{"formula": "tetragonal Ti4Zr4SiGe3", "sg": "I4mm", "xc": "r2SCAN+D3(BJ)", "volume [Å³ per atom]": 17.7}
{"formula": "SnHg5Se5Te", "sg": "P3m1", "xc": "PET-OMat-S (machine-learned potential)", "volume [Å³ per atom]": 25.8}